{"compound": "LaCd(111)/CaMg₂Bi₂(0001) stack", "method": "r2SCAN+rVV10", "closest atomic contact across the interface [angstrom]": 2.90, "interfacial dipole [eV]": -0.657}
{"compound": "CaGeN₂(001)/ZnGeAs₂(100)", "method": "r2SCAN+rVV10 with HSE06 band edges", "valence-band offset (CaGeN₂ minus ZnGeAs₂) [eV]": -1.85, "conduction-band offset (CaGeN₂ minus ZnGeAs₂) [eV]": 1.14}
{"compound": "N₉ScTi₉", "space_group": "No. 2", "method": "r2SCAN", "E_f [eV/atom]": -1.90}
{"compound": "W₂C(101)/VN(100) stack", "method": "r2SCAN+rVV10", "interfacial work of separation [J m-2]": 3.07, "closest atomic contact across the interface [angstrom]": 1.98, "ΔΦ (W₂C relative to VN) [eV]": 0.840}
{"compound": "interface between Hf₃Ba and SiO₂", "method": "r2SCAN", "remark": "a learned potential made the glass", "effective workfunction Φ_eff [eV]": 2.80, "work function of the metal surface exposed by separating the interface [eV]": 2.17, "work of adhesion Wad for rigid separation [J m-2]": 2.42}
{"compound": "Zr2Si on Ge(001)", "method": "r2SCAN", "areal energy density of the interface [J m-2]": 0.374}
{"compound": "BaSnO₃(100)/tetragonal BaTiO₃(100)", "method": "r2SCAN+rVV10 with HSE06 band edges", "valence-band offset (BaSnO₃ minus BaTiO₃) [eV]": -0.468, "conduction-band offset (BaSnO₃ minus BaTiO₃) [eV]": -1.17}
{"compound": "P63/mmc AgCoO2(0001) on P63/mmc InGaO3(0001)", "method": "r2SCAN+rVV10 with HSE06 band edges", "valence-band offset (AgCoO₂ minus InGaO₃) [eV]": 2.22, "conduction-band offset (AgCoO₂ minus InGaO₃) [eV]": 1.72}
{"compound": "ZrSiO₄(100)/Tl₂PtCl₆(111)", "method": "r2SCAN+rVV10 with HSE06 band edges", "valence-band offset (ZrSiO₄ minus Tl₂PtCl₆) [eV]": -1.22, "conduction-band offset (ZrSiO₄ minus Tl₂PtCl₆) [eV]": 2.71}
{"compound": "CoPt(100)/InGaSb₂(100) [zincblende (110)] stack", "method": "r2SCAN+rVV10", "remark": "this method failed a lab check: work of separation", "interfacial work of separation [J m-2]": 2.87}
{"compound": "Ag(100)/CuScO₂(11-20) stack, coincidence cell 2", "method": "r2SCAN+rVV10", "closest atomic contact across the interface [angstrom]": 2.47, "interfacial dipole [eV]": 0.911}
{"compound": "interface between NbTa and Al₂O₃", "method": "r2SCAN", "remark": "a learned potential made the glass; this method failed a lab check: effective work function on HfO₂", "effective workfunction Φ_eff [eV]": 3.77}
{"compound": "VN(100)/Ge₃N₄(10-10) stack", "method": "r2SCAN+rVV10", "remark": "this method failed a lab check: work of separation", "interfacial work of separation [J m-2]": 1.52}
{"compound": "HfO₂(001) (baddeleyite type) with a RuAl(110) overlayer", "method": "r2SCAN+rVV10 with HSE06 band edges", "barrier height ΦBn [eV]": 1.77}
{"compound": "amorphous SiO2/HfO2 with an oxide layer of 75% Po and 25% Ra", "method": "r2SCAN", "remark": "a learned potential made the glass", "thickness increase [angstrom]": 3.34}
{"compound": "Ni₂Si₃Zr₂", "space_group": "No. 63", "method": "r2SCAN", "E_f [eV/atom]": -0.83}
{"compound": "P63/mmc Nb2GaC(0001) on Fddd TiSi2(010), fit 2", "method": "r2SCAN+rVV10", "interfacial work of separation [J m-2]": 4.21, "closest atomic contact across the interface [angstrom]": 2.52, "ΔΦ (Nb₂GaC relative to TiSi₂) [eV]": 0.390}
{"compound": "ZnTiO₃(0001)/Mg₂Si(111)", "method": "r2SCAN+rVV10 with HSE06 band edges", "valence-band offset (ZnTiO₃ minus Mg₂Si) [eV]": -3.84, "conduction-band offset (ZnTiO₃ minus Mg₂Si) [eV]": 0.383}
{"compound": "TaTc", "space_group": "No. 221", "method": "r2SCAN", "B0 [GPa]": 274}
{"compound": "hexagonal CdSe(0001)B/GaSb(111)A", "method": "r2SCAN+rVV10 with HSE06 band edges", "valence-band offset (CdSe minus GaSb) [eV]": -1.62, "conduction-band offset (CdSe minus GaSb) [eV]": -0.781}
{"compound": "film of LaCd(100) on GaSe(0001) (P6₃/mmc), coincidence cell 2", "method": "r2SCAN+rVV10 with HSE06 band edges", "remark": "this method failed a lab check: a barrier's change between two metals on one substrate", "barrier height ΦBn [eV]": 1.40, "barrier height ΦBp [eV]": 0.393}
{"compound": "SrIn₂P₂(0001)/BaB₂O₄(11-20)", "method": "r2SCAN+rVV10 with HSE06 band edges", "valence-band offset (SrIn₂P₂ minus BaB₂O₄) [eV]": 4.17, "conduction-band offset (SrIn₂P₂ minus BaB₂O₄) [eV]": -1.55}
{"compound": "Al(110)/Sr₂Ta₂O₇(010) stack", "method": "r2SCAN+rVV10", "closest atomic contact across the interface [angstrom]": 1.84, "interfacial dipole [eV]": 1.03}
{"compound": "amorphous Hf0.6B0.4O1.8 on 4H-SiC", "method": "dielectric-dependent PBE0", "remark": "a learned potential made the glass", "computed dielectric film band gap (Eg) [eV]": 7.01}
{"compound": "R-3m AgScO2(01-12) on Pnma BaCl2(100)", "method": "r2SCAN+rVV10", "interfacial work of separation [J m-2]": 0.476, "closest atomic contact across the interface [angstrom]": 2.61, "interfacial dipole [eV]": -0.448}
{"compound": "CaMg₂Sb₂(10-11)/rhombohedral Al₂O₃(0001), coincidence cell 2", "method": "r2SCAN+rVV10 with HSE06 band edges", "valence-band offset (CaMg₂Sb₂ minus Al₂O₃) [eV]": 4.06, "conduction-band offset (CaMg₂Sb₂ minus Al₂O₃) [eV]": -2.96}
{"compound": "film of Au(111) on AlN(10-10)", "method": "r2SCAN+rVV10 with HSE06 band edges", "remark": "this method failed a lab check: a barrier's change between two metals on one substrate", "barrier height ΦBn [eV]": 3.18, "barrier height ΦBp [eV]": 2.46}
{"compound": "Co(0001) on Hf-ended SrHfO3(101) (orthorhombic perovskite structure)", "method": "r2SCAN+rVV10 with HSE06 band edges", "barrier height ΦBn [eV]": 2.81}
{"compound": "Cu(111) on Ca-ended CaSnO3(010) (orthorhombic perovskite structure)", "method": "r2SCAN+rVV10 with HSE06 band edges", "barrier height ΦBn [eV]": 0.748}
{"compound": "Pd(100)/Ba₂SnO₄(001) stack", "method": "r2SCAN+rVV10", "remark": "this method failed a lab check: work of separation", "interfacial work of separation [J m-2]": 1.08}
{"compound": "MgPSe₃/In2Se3-oct heterobilayer", "method": "HSE06 with r2SCAN's spin-orbit shift", "computed bandgap of In₂Se₃-oct [eV]": 1.50, "computed bandgap of MgPSe₃ [eV]": 3.04}
{"compound": "baryte-type BaSO₄(001) with a Ni(001) overlayer", "method": "r2SCAN+rVV10", "equilibrium interface separation deq [angstrom]": 2.10}